Simulation summary

Compound	Space group	Functional	Remark	Total energy with respect to the P42/m structure [meV atom⁻¹]
PdSe	Fm-3m	PBE	doubtful: it includes the strain energy of another functional's geometry	99.39